## As2 Cd1 (I4_122), bismuth incorporated on the cadmium sublattice, 1 in every 8 substituted
r²SCAN results
remark: doubtful: the moment doesn't fit the electron count, so bands are partly filled on this k-mesh
net μ_spin per cell: 0.703 Bohr magnetons
largest local spin magnetic moment μ_spin: 0.202 Bohr magnetons

## ScIn3Ga4O12 (C2/m)
PBEsol results
Hill-averaged shear modulus GH: 77.20 GPa
E_VRH: 203.8 GPa
maximum phonon frequency at Γ (simulation cell): 655.2 cm^-1
E_mix (ref. InGaO3 and ScGaO3, both P63/mmc): 8.915 meV/atom
Voigt-Reuss-Hill Poisson ratio ν_VRH: 0.320
polycrystalline longitudinal sound velocity: 6.822 km/s

## Ge4 Mo1 Ti1 (F222)
r2SCAN+SOC results
density of electronic states g(E) within roughly 0.2 eV on either side of the Fermi level: 0.417 states/eV per atom

## Cu1 Ga1 Mg4 (C2/c), neutral magnesium interstitial, 24-atom supercell
r²SCAN results
remark: doubtful: the result may have an error that comes from the set-up or the analysis
maximum atomic displacement in the host lattice: 2.258 Å

## Ag2 Cu1 N1 Te4 (P-42_1m)
vdW-DF3-opt1 results
density of electronic states g(E) within roughly 0.4 eV on either side of the Fermi level: 0.536 states/eV per atom

## Nb15 Ta1 (Cmmm), neutral vacant niobium site (site 5 of 7), 32-atom supercell
r2SCAN+SOC results
density of electronic states g(E) within roughly 0.4 eV on either side of the Fermi level: 1.348 states/eV per atom

## Nb3 Ni5 Sb5 (C2), neutral nickel-on-antimony antisite defect (site 2 of 3), 26-atom simulation cell, with respect to the elemental phases
N12 results
remark: doubtful: it includes the strain energy of another functional's geometry
E_f: 3.72 eV

## VCr2 (I4/mmm)
HISS results
calculated band gap: 0.00 eV

## Hf7 Nb1 Rh2 Zn2 (P4mm), dopant pair: middle
PBEsol results
density of electronic states g(E) within roughly 0.4 eV on either side of the Fermi level: 0.660 states/eV per atom

## Cu1 Ni1 Pd1 (I4mm)
vdW-DF-cx results
density of electronic states g(E) within roughly 0.2 eV on either side of the Fermi level: 1.411 states/eV per atom
mean Fermi velocity ⟨vF⟩: 2.430 10⁵ m/s
spin polarization P close to the Fermi level: -64.68 %
largest local spin magnetic moment μ_spin: 0.501 Bohr magnetons

## hexagonal YGaO3 (P6_3cm), lead incorporated on the gallium sublattice, 1 in every 6 substituted
LDA results
remark: doubtful: the moment doesn't fit the electron count, so bands are partly filled on this k-mesh
calculated widest gap in the density of states around EF: 1.643 eV
calculated HOMO-LUMO gap: 0.000 eV

## LiLuC2O6 (R-3), Ba substituting for Lu, 1 in 4
MACE-MPA-0 (machine-learned potential) results
substitution energy E_sub: 2.74 eV

## As1 Bi1 Hf4 P2 (P-6m2)
PBEsol results
density of electronic states g(E) within roughly 0.2 eV on either side of the Fermi level: 0.212 states/eV per atom
Hill-averaged shear modulus GH: 76.81 GPa
E_VRH: 193.5 GPa
c11: 200.8 GPa
c12: 89.18 GPa
c13: 101.9 GPa

## Ag2TeSe4 (Pbam), V substituting for Te, 1 in 4
PBEsol results
density of electronic states g(E) within roughly 0.4 eV on either side of the Fermi level: 0.371 states/eV per atom
spin polarization P close to the Fermi level: 14.07 %
net μ_spin per cell: 1.182 Bohr magnetons
largest local spin magnetic moment μ_spin: 1.161 Bohr magnetons

## GaAl2BAs4 (R3m), neutral Al-on-As antisite (next to 1 Al and 3 B), 32-atom cell
r²SCAN results
remark: doubtful: the moment doesn't fit the electron count, so bands are partly filled on this k-mesh
net μ_spin per cell: 1.556 Bohr magnetons
largest local spin magnetic moment μ_spin: 0.149 Bohr magnetons

## Sc3SiN (P4/mbm), (100) surface, 6.0 Å film
BEEF-vdW results
density of electronic states g(E) within roughly 0.2 eV on either side of the Fermi level: 1.217 states/eV per atom

## Au3 In1 Mg4 (R-3m), (10-10) surface plane, 5.4 Å slab
HSE06 results
remark: doubtful: the cells may differ in a second way, such as a distortion that only some of them made, so their differences needn't come from the stated change
density of electronic states g(E) within roughly 0.2 eV on either side of the Fermi level: 0.342 states/eV per atom

## hcp Cd (P6_3/mmc), neutral hydrogen at an interstitial site, 36-atom supercell
r²SCAN results
maximum atomic displacement in the host lattice: 0.241 Å

## Ba3Sr3BiSb2Cl3 (Cm)
r²SCAN results
transverse sound velocity vt of the polycrystalline aggregate: 1.450 km/s
Debye temperature (elastic): 143.6 K

## Ni4 Ru1 Si10 (C2/m), palladium incorporated on the nickel sublattice (site 2 of 2), 1 in every 12 substituted
SevenNet-0 (machine-learned potential) results
remark: doubtful: the cells may differ in a second way, such as a distortion that only some of them made, so their differences needn't come from the stated change
substitution energy E_sub: 0.21 eV

## Ga7P3As4 (R3m), neutral As vacancy (site 2 of 4), 42-atom cell
r²SCAN results
remark: doubtful: the moment doesn't fit the electron count, so bands are partly filled on this k-mesh
calculated HOMO-LUMO gap: 0.000 eV

## SrCu2Al3 (Cmcm), neutral Sr vacancy, 24-atom cell, from the pure elements
PBEsol results
E_f: 2.41 eV

## 1T-NbS2 (P-3m1), zinc incorporated on the niobium sublattice, 11.1% Zn doping
r2SCAN+D3(BJ) results
unit cell dimension a: 3.406 Å
c-axis lattice parameter: 5.826 Å
average nearest-neighbor distance at the 6-coordinate dopant site: 2.494 Å
change in average atomic volume: 1.219 %

## Ba1 Sn2 Te3 (P-3m1)
PET-OMat-S (machine-learned potential) results
bulk modulus: 35 GPa